Calculated properties

According to HISS + transition-state theory with r²SCAN prefactors, H_i in a melt-quenched a-InGaZnO4 model, dT/dt = -270 K/ps during the quench (independent structural model 6 with 168 atoms) (remark: a learned potential made the glass; the activation energy is too high, to judge by measurements) has an Ea of defect diffusion in charge state +1, 100–400 °C of 1.48 eV and a log10 of the Arrhenius prefactor of the diffusivity in cm²/s for charge +1 between 100 and 400 °C of -1.4.

According to scalar-relativistic r²SCAN, an isolated pair of neutral Ga and Te atoms (lowest electronic state found, spin-unrestricted) (remark: the basis may hold a barely bound electron too tightly) has a ⟨S²⟩ at 0.4 Å of 0.75.

According to optB88-vdW//rev-vdW-DF2, the reaction Mo((CH3)3CNH)N* → Mo((CH3)3CN)N* + H* on Mo/N-terminated β-Mo2N(001) (remark: the same calculation in rev-vdW-DF2 missed its lab check) has a forward activation barrier from the adsorbed reactant of 1.07 eV.

According to r²SCAN+rVV10, an isolated slab with 6 metal-atom layers built from bulk P42/nmc Hf0.5Zr0.5O2 in the (110) orientation (indices based on a 3.6 × 3.6 × 5.2 Å unit cell, alternating Hf/Zr layers, 2 NH substituted for O per 26 Å² on each side) (remark: not checked against measurements; it may have no barrier to the lower form; only metastable) has a diagonal component of the surface stress tensor along the 5.06 Å cell edge (tension positive) of -0.91 N/m, a surface stress component perpendicular to the 5.06 Å axis (positive in tension) of 0.84 N/m and an abs. shear surface stress (along the 5.06 Å cell axis) of 0.02 N/m.